First-principles data

With one-shot HSE06 on r²SCAN+rVV10 orbitals and geometries, we obtain for an isolated slab with 5 metal-atom layers built from bulk ferroelectric Pca21 HfO₂ in the (111) orientation ([001] polar axis, oxygen replaced with nitrogen on the positive face and with fluorine on the negative, 1 per face per 45 Å² cell) (remark: not checked against measurements) a surface energy (mean of both faces, relative to the crystal and free HF and NH3 and H2O at 0 K) of 1.4 J/m2, an energy relative to the bulk monoclinic (P21/c) phase and free HF and NH3 and H2O at 0 K of 457.7 meV per cation, an energy of the crystal that it was cut from relative to the bulk monoclinic (P21/c) phase of 71.9 meV per cation, an energy change from the bare film (per pair of charges put on the faces, taking up HF and NH3 and giving off H2O, negative if favorable) of 0.109 eV and a change in ionisation energy from the bare film (from the bulk band edge, mean of both faces) of -0.32 eV.
Calculations on an unsupported 6-cation-layer Hf₀.₅Zr₀.₅O₂ (100) slab cleaved from the monoclinic P21/c phase (Hf and Zr occupying alternate planes, -1.5% equibiaxial strain, adsorbate-free) with HSE06 on r²SCAN+rVV10 geometries (remark: not checked against measurements) yield a surface energy (mean of both faces, relative to the equally strained crystal) of 1.8 J/m2, an energy relative to the bulk monoclinic (P21/c) phase without strain of 508.1 meV per cation, an energy of the equally strained crystal that it was cut from relative to the bulk monoclinic (P21/c) phase without strain of 20.6 meV per cation and a magnitude of the difference between its faces' vacuum levels of 0.00 eV.